Within Stillinger-Weber (force field), Zn2CdSTe2 [I-4m2] is found to have an elastic constant C44 of 31.22 GPa, a Poisson's ratio (Hill average) of 0.327, a longitudinal speed of sound in a polycrystal of 4.191 km/s, a transverse speed of sound in a polycrystal of 2.124 km/s and an elastic Debye temperature of 236.4 K.